According to a learned potential, in random cells that it relaxed and DFT didn't, ZrCuSiAs (P4/nmm, No. 129) (pair: As Si) has an energy of atomic ordering from a machine-learning force field (MLFF) of 40 meV per atom.

At the a learned potential, in random cells that it relaxed and DFT didn't level, NaGa2Al2 (I4/mmm, No. 139) (pair: Al Ga) shows an energy of atomic ordering from a machine-learning force field (MLFF) of 50 meV per atom.

According to a learned potential, in random cells that it relaxed and DFT didn't, Sc2OsIn (P4/mmm) (pair: In Os) has an energy of atomic ordering from a machine-learning force field (MLFF) of 63 meV per atom.

At the a learned potential, in random cells that it relaxed and DFT didn't level, LaRu4Ir4Ga8 (I4/mmm, No. 139) (pair: Ir Ru) shows an energy of atomic ordering from a machine-learning force field (MLFF) of 16 meV per atom.

According to a learned potential, in random cells that it relaxed and DFT didn't, CoRh2Zn (Fm-3m, No. 225) (pair: Co Zn) has an energy of atomic ordering from a machine-learning force field (MLFF) of 5 meV per atom.

At the a learned potential, in random cells that it relaxed and DFT didn't level, Hf3Zr3NiTe2 (P-62m, No. 189) (pair: Hf Zr) shows an energy of atomic ordering from a machine-learning force field (MLFF) of 42 meV per atom.